First-principles data

crystal; case; theory; remark; result
β-Si3N4(0001) slab terminated by 6.0 NH2 and 6.0 NH per square nanometer of surface; "C atom (in C4H12HfN2; bonded to 3 H and N; one of 4 alike) of the adsorbed product of the step N-H* + N-Hf(NMe2)3* → (N)2Hf(NMe2)2* + HNMe2 (earlier: Hf(NMe2)4 binds at N-H and loses NMe2 as HNMe2), surface coverage 0.67 nm⁻²"; r2SCAN+rVV10; the product may have lower forms; "d(C–H) 1.10 Å; d(C–N) 1.45 Å; perpendicular height above the outermost heavy atom of the adsorbate-free substrate 3.4 Å"
pristine Cu(111); "reaction C6H9* + H2O → hexyne + OH* at a full inhibitor layer of 3-hexyne (bound by hexyne → C6H9* + ½ H2; 2.7 per nm²), surface cell area 1.48 nm², p = 10 Pa"; transition-state theory on rev-vdW-DF2//r2SCAN+rVV10; r2SCAN+rVV10 missed its lab check on layers' densities and losses; "Arrhenius activation energy for product desorption into the gas phase at 250 °C 1.28 eV; log10 of the rate coefficient for desorption of the gaseous product in s⁻¹ at 250 °C 7.2"
free-standing hexagonal BN monolayer with one N atom replaced by Co; -; rev-vdW-DF2; such values missed their lab check; "(+1/0) charge transition level above the VBM -0.03 eV; ε(+1/0) vs. vacuum -6.00 eV; (0/−1) charge transition level above the VBM 4.02 eV; ε(0/-1) vs. vacuum -1.96 eV"
Ge–Si bond oxidation in GeH(SiH3)(OH)-SiH3 (SiGe model cluster) by aqueous HO2⁻; with 3 extra water molecules treated explicitly, 1 mol L⁻¹ etchant, oxidation via a multistep mechanism; ωB97M-V/SMD//B3LYP-D4; "this method missed its lab check; ωB97M-V's barriers for Ge and SiGe are far above those from measured etch rates"; "effective activation Gibbs energy at 25 °C (maximum rise above the lowest preceding minimum, reactants included) 34.0 kJ mol⁻¹; lg(k/s⁻¹) per bond from Eyring theory at 25 °C and c(etchant) = 1 mol/L 6.8; base-10 logarithm of the second-order rate constant per bond in L/(mol·s) from the Eyring equation at 25 °C and infinite dilution 6.8"
β-ZrF4(100) decorated with a single ZrF4 unit; ligand transfer F* + HCl → Cl* + HF, which hands Cl to the added Zr atom (originally bonded to 6 F), 1.54 nm² surface cell; HSE06-D3(BJ)//r2SCAN+rVV10; not checked against measurements; "E_ads before reaction (negative = bound) -0.54 eV; overall reaction energy, separated reactants to separated products 0.30 eV; ΔE_rxn (separated reactants → adsorbed products, before desorption) -0.69 eV; desorption energy (E_des) of the gas-phase product 1.00 eV"
planar-constrained hexagonal h-Al0.67Sc0.33N with 16.7% of the cations replaced by La; Al24Sc16La8N48 SQS supercell, one configuration, coherent with wurtzite (0001) at +2% biaxial strain; r2SCAN+rVV10; not checked against measurements; "lattice constant a 3.485 Å; c lattice parameter 4.717 Å"
aq. reaction forming SiCl(OH)3 plus Si(OH)4 from HCl plus Si(OH)3(OSi(OH)3); 1 M undissociated species in pure water, implicit solvent only; DLPNO-CCSD(T)/CBS//B3LYP-D4 plus ωB97M-V/SMD solvation; checked against only a few measurements; reaction Gibbs energy ΔrG at 25 °C 12.0 kJ mol⁻¹
iPr-dad adsorbed on Co/Si-terminated CoSi(100); iPr-dad: 1,4-diisopropyl-1,4-diazabutadiene; rev-vdW-DF2; this method missed its lab check; "binding energy to the surface (negative if bound) -2.80 eV; formation energy relative to CH4(g), NH3(g) and H2(g) 5.50 eV"
gas-phase reaction Ir(EtCp)(cod) + HF → IrF(cod) + EtCpH; cod: 1,5-cyclooctadiene; ωB97M-V//PBE0-D3(BJ); "not checked against measurements; the saddle lies below the separated products; the barrier from the reactants' complex may be much higher"; "one-step barrier height in enthalpy at 298 K with respect to the free reactants 107.4 kJ mol⁻¹; ΔG^‡ at 298 K, 1 bar for one step, referenced to isolated reactants 150 kJ mol⁻¹; ΔG^‡ at 500 K, 1 bar for one step, referenced to isolated reactants 180 kJ mol⁻¹; ΔG^‡ at 700 K, 1 bar for one step, referenced to isolated reactants 210 kJ mol⁻¹"
Ge-substituted InP (F-43m, P-site dopant fraction 6.25%, dopant concentration 1.2×10²¹ cm⁻³); neutral dopant in a periodic supercell, lattice parameters fixed at undoped r2SCAN+rVV10 values, -43m site symmetry; r2SCAN; not checked against measurements; "interatomic distance from Ge averaged over its first nearest neighbors (1NN) 2.574 Å; Ge offset from the regular lattice position 0.00 Å; mean radius R1 of the replaced atom's first coordination shell in the dopant-free host 2.549 Å"
zinc-blende AlAs; S on the As site (S_As), q = +1, defect density 1×10²⁰ cm⁻³, without phonon-carrier scattering; PBEsol (partly with r2SCAN force constants) + T-matrix and Boltzmann transport; "the same calculation in r2SCAN missed its lab check on dopants that give free carriers; the defect's scattering is probably a little low"; lattice thermal conductivity at 300 K with defect scattering from force-constant changes only 61.7 W m-1 K-1
the gas-phase dissociation PO2I⁺ → PO2 + I⁺; -; ωB97M-V//ωB97X-D3(BJ); not checked against measurements; 0 K dissociation energy 1.78 eV
surface reaction Mo(C6H6)(NH3)(ads) → Mo(C6H6)(ads) + NH3(ads) on Mo/N-terminated β-Mo2N(001); -; RPBE//rev-vdW-DF2; "this method puts whole depositions too far uphill; close to its periodic image, so may depend on the cell's size; the program warned about an electronic state"; ΔrE for separately adsorbed species -0.69 eV
W((CH3)3CN)(N(CH3)2)* → W(N(CH3)2)* + (CH3)3CN* on the W(110) surface; -; harmonic transition-state theory on RPBE//rev-vdW-DF2; "an earlier saddle may be higher; the saddle is mainly another motion than the bond's breaking"; "log10 of the forward rate constant in s⁻¹ at 200 °C 4.4; log10 of the forward rate constant in s⁻¹ at 300 °C 5.8; log10 of the forward rate constant in s⁻¹ at 400 °C 6.8; log10 of the reverse rate constant in s⁻¹ at 300 °C, per site at unit coverages 8.0"
a shorted capacitor of polar (Pca21) Hf0.5Zr0.5O2 (111) between Cu(111) electrodes; 6 cation planes thick, ordered alloy, fcc Cu strained to fit the film, abrupt single-domain model, polarization counted from cubic fluorite; PBEsol on r2SCAN+rVV10 geometries; "the same calculation in HSE06 missed its lab check; the electrode is strained by up to 5.7%"; "electron Schottky barrier height with polarization pointing away from the interface 1.44 eV; electron Schottky barrier height with polarization pointing toward the interface 1.32 eV; hole SBH at the interface on the tail side of the polarization vector 2.58 eV; EF − EV at the interface that the polarisation points towards 2.71 eV"
gaseous InCl2I; name: dichloroiodoindium; ωB97M-V without VV10//ωB97X-D3(BJ); -; electric dipole moment 1.33 D